Calculated properties

Calculations on the Lomer edge dislocation in ZnS in F-43m (Burgers vector 1/2⟨110⟩, line along ⟨110⟩, glide plane (001), lowest core structure found, dipole array with cores 19 Å apart) with r²SCAN (remark: not checked against measurements; the crystal between the cell's cores is strongly sheared) yield a length of the shortest zinc-sulfur bond at the Zn core of 2.21 angstrom, a maximum Zn–S bond length at the Zn core of 2.53 angstrom and a Zn–Zn bond distance in the Zn core of 2.28 angstrom.